Calculated properties

- MgO [Fm-3m], Pb on Mg's site, charge +1, spin 1/2, about Oh symmetry, nucleus: Pb with 6 O at 2.24 Å, part of the defect and with the most spin: HSE06 (remark: the isotropic part lacks core polarization) isotropic ²⁰⁷Pb hyperfine coupling a 41607 MHz, axial ²⁰⁷Pb hyperfine coupling b (A∥ = a + 2b) 0.00 MHz
- m-zirconia, lead substitutional on zirconium, charge +1, spin 1/2, about C1 symmetry, nucleus: Pb with 7 O at 2.09 to 2.49 Å, part of the defect, 2.49 Å from the atom with the most spin: PBEsol on HSE06 geometries (remark: the isotropic part lacks core polarization) isotropic ²⁰⁷Pb hyperfine coupling a -226 MHz, axial ²⁰⁷Pb hyperfine coupling b (A∥ = a + 2b) 2.12 MHz